Simulation summary

| Compound | Case | Method | Remark | Binding energy to the surface (negative if bound) [eV] |
|---|---|---|---|---|
| SiH2(NEt2)2 adsorbed on dried amorphous SiO2, with strained, exposed Si and 1.4 free OH per nm² | coverage 0.69 per nm², intact | rev-vdW-DF2//r2SCAN+rVV10 | the same calculation in r2SCAN+rVV10 missed its lab check; one small patch, and a learned potential made the glass; the surface is metastable, as it has a lower form; at best metastable, as a reacted form is lower in r2SCAN+rVV10 | -1.66 |
| HexSH adsorbed on Si(100)-(2×1), with one OH and one H on each dimer, and every OH on the same side of the row | coverage 0.85 per nm², intact | r2SCAN+rVV10 | not checked against measurements | -0.75 |
| GaI3 adsorbed on the hydroxylated α-Al2O3 (0001) surface (15.3 bridging OH nm⁻²) | coverage 0.73 per nm², intact | HSE06-D3//r2SCAN+rVV10 | not checked against measurements; counts from the monomer, though the vapour can be largely dimers | -2.13 |